Simulation summary

## BaSrHfS4 [Cmmm, orthorhombic], +1% biaxial strain in (001), no Poisson relaxation
vdW-DF3-opt2 results
remark: doubtful
electron effective mass: 0.26 m_0

## MgBeCd2Te4 [P3m1, trigonal]
hybrid DFT (HSE06) results
electron effective mass: 0.15 m_0

## tetragonal pentaerythritol (C5H12O4)
hybrid DFT (HSE06) results
electron effective mass: 0.81 m_0

## LiBaAgHfS4 [P-42c, tetragonal]
DFT (LDA) results
electron effective mass: 0.61 m_0

## Rb4AuI2Cl [P-1, triclinic]
DFT-PBEsol results
remark: doubtful
electron effective mass: 0.81 m_0

## tetragonal platinum(II) sulfide, ε_biax = -0.75% in the (001) plane
DFT (r2SCAN) results
electron effective mass: 1.07 m_0

## SF6 [Im-3m], at 6 GPa
rev-vdW-DF2 results
electron effective mass: 0.83 m_0

## C2H7NS [Cc], at 4.5 GPa
TASK results
electron effective mass: 2.42 m_0

## C6H4ClNO2 [P-1], at 4.5 GPa
HSE06+D3 results
electron effective mass: 1.03 m_0

## InAl6P7 [R3m, rhombohedral], +2% strain applied along the [11-20] axis
DFT (r2SCAN) results
electron effective mass: 0.35 m_0

## Pb3O4 [P42/mbc], -3.6% uniaxial strain along [110], other dimensions held
DFT-PBEsol results
electron effective mass: 0.34 m_0

## NiZrO3 [R-3]
hybrid DFT (HSE06) results
remark: doubtful
electron effective mass: 1.50 m_0

## C10H5ClO3 [P-1, triclinic], external pressure of 4 GPa
rVV10 results
electron effective mass: 3.06 m_0

## CaMgPH [R-3m, rhombohedral]
DFT-PBEsol results
electron effective mass: 0.49 m_0

## carbon disulfide [P42/mnm, tetragonal], external pressure of 6 GPa
DFT (LDA) results
electron effective mass: 0.53 m_0

## Ca2I3Br [P-3m1, trigonal]
DFT (LDA) results
electron effective mass: 0.36 m_0

## y-yttrium disilicate
DFT (r2SCAN) results
electron effective mass: 0.49 m_0

## SrHfN2O8 [P-3]
DFT (LDA) results
remark: doubtful
electron effective mass: 3.81 m_0

## BaSrRhH5 [Imm2, orthorhombic], -2.4% strain applied along the [100] axis
EV93 results
remark: doubtful
electron effective mass: 0.76 m_0

## ScAl3S4F4 [P3m1], on the lattice of Al3GaS4F4
HSE06+D3 results
electron effective mass: 0.84 m_0

## HgPtF6 [R-3]
AM05 results
electron effective mass: 2.02 m_0

## SrCaMgPAs [Cmc21], +3.6% biaxial strain in the (100) plane
GLLB-SC results
remark: doubtful
electron effective mass: 0.23 m_0

## AgCdPS4 [I-4, tetragonal]
DFT (LDA) results
electron effective mass: 0.28 m_0

## BaO6Br2 [C2/c]
DFT-PBEsol results
remark: doubtful: two programs disagree under PBEsol
electron effective mass: 1.45 m_0

## As2S3 [P21/m]
r²SCAN+D4 results
electron effective mass: 0.14 m_0

## SnPt2Se6 [C2/m, monoclinic], +0.5% strain applied along the [010] axis
r²SCAN+D3(BJ) results
electron effective mass: 0.42 m_0

## MgGa2SnN4 [Pmm2, orthorhombic]
DFT (LDA) results
electron effective mass: 0.12 m_0

## thortveitite-type lutetium pyrosilicate, external pressure of 1.5 GPa
r²SCAN+D3(BJ)-ATM results
electron effective mass: 0.48 m_0

## Sr2ZrSnO6 [C2/m, monoclinic]
hybrid DFT (HSE06) results
electron effective mass: 0.51 m_0

## Ca2CrO3Cl [P4/nmm, tetragonal]
rVV10 results
remark: doubtful
electron effective mass: 0.90 m_0

## carbon dioxide [R-3c, rhombohedral], external pressure of 2 GPa
rVV10 results
electron effective mass: 0.72 m_0

## MgCdSe2 [P-4m2, tetragonal]
DFT-PBEsol results
electron effective mass: 0.13 m_0